DFT results

Crystal  Symmetry  Functional  Result  experiment
chalcopyrite CuAlTe₂  -  PBEsol+D3  lowest ω_opt(Γ) (< 0 if imaginary) 49.96 cm^-1  -
CaSiO₃  No. 74  HSE06  density ρ 4.250 g/cc; mean NN distance 1.906 Å; unit-cell parameter a 5.045 Å; b lattice parameter 7.117 Å; unit cell dimension c 5.056 Å; ⟨d⟩ from the Si site to its 6 NNs 1.788 Å  CaSiO3 (wollastonite (β), P-1): density 2.9 g/cm³
NaBC  No. 187  PET-OMat-S (machine-learned potential)  Hill shear modulus 105.8 GPa; E_VRH 252.1 GPa; elastic modulus C11 467.3 GPa; elastic modulus C12 75.13 GPa; elastic modulus C13 7.14 GPa; elastic modulus C33 216.9 GPa  -
iron pyrite (FeS₂)  -  r2SCAN  lowest ω_opt(Γ) (< 0 if imaginary) 218.9 cm^-1; mean κ_lat (T = 300 K) 42.91 W/m·K; isotopically pure lattice thermal conductivity κ_pure at 300 K, averaged over x, y and z 46.57 W/m·K  thermal conductivity 38.9 W/(m K) (pyrite, single crystal, 295 K)